Computed values

| crystal | space group | system | method | remark | result | lab value |
|---|---|---|---|---|---|---|
| Mg3SSeTe | P3m1 | - | revPBE+D3(BJ) | doubtful: it includes the strain energy of another functional's geometry | E_form -1.13 eV atom⁻¹ | - |
| Sn3NbSe8 | P-6m2 | -1.2% uniaxial strain along [11-20] | rev-vdW-DF2 | - | density of states within about 0.4 eV of the Fermi energy 0.505 states/eV per atom | - |
| Co3S4 | Fd-3m | - | DFT (PBE) | - | density of states within about 0.4 eV of the Fermi energy 0.670 states/eV per atom | - |
| GeTe | F-43m | - | PET-OMat-S (machine-learned potential) | doubtful: it includes the strain energy of another functional's geometry | total energy with respect to the NaCl-type structure 244.2 meV per atom | - |
| AgCuIn2Se4 | C2 | - | DFT (PBE) | - | average volume per atom 27.2 Å^3/atom | - |
| Zn2HfSiO6 | R3 | - | MACE-MPA-0 (machine-learned potential) | - | c44 101.8 GPa | - |
| Ga4TeSe2S | P3m1 | - | PET-MAD-S 1.6+D3(BJ) (machine-learned potential) | - | K0 31 GPa | - |
| Al2InSrAs | P3m1 | - | AM05 | - | density of states within about 0.2 eV of the Fermi energy 0.405 states/eV per atom | - |
| β-HGaO2 | Pmn2_1 | - | DFT (PBEsol) | - | lowest zone-center optical phonon frequency (negative if imaginary) 151.1 cm-1; relative permittivity εr (electronic contribution, averaged over directions) 4.021; n_avg (long-wavelength limit, mean over directions) 2.005 | HGaO2 (orthorhombic, Pnma): refractive index = 1.84 (single value) |
| RuZr2Sr3O9 | P4/mmm | - | DFT (PBEsol) | - | E_form -2.82 eV atom⁻¹ | - |
| RuTiO3 | R3c | - | DFT (PBEsol) | - | directionally averaged hole effective mass (harmonic mean) 0.585 m₀ | - |
| V2NbTaO10 | Pm | - | RPBE+U | - | directionally averaged hole effective mass (harmonic mean) 2.659 m₀ | - |
| CoIr | R-3m | - | DFT (r2SCAN) | - | net magnetic moment μ 0.00 μ_B/atom | - |
| Bi2Sb2Se3Te3 | Cm | +2.25% shear strain between [001] and [010] | PBE+D3(BJ) | - | strain energy 1.348 meV per atom; shearing stress (τ) 0.631 GPa | - |
| L12 SnPt3 | - | at 5 GPa | MACE-MPA-0 (machine-learned potential) | - | lowest zone-center optical phonon frequency (negative if imaginary) 89.13 cm-1 | - |
| Ti2SiTe6 | C2/m | +2% biaxial strain in the (001) plane | rev-vdW-DF2 | - | average volume per atom 28.7 Å^3/atom | - |